Computed values

[r2SCAN+rVV10] ZnMgSr3As2Se2 (R3m): net spin moment = 0.0 μ_B/atom
[r²SCAN] NiLuAs (F-43m): net spin moment = 0.0 μ_B/atom
[r2SCAN+rVV10] Bi4GeTe7 (P-3m1): net spin moment = 0.0 μ_B/atom
[r2SCAN+rVV10] ordered K0.25Na0.75GaTe2 (P2): net spin moment = 0.0 μ_B/atom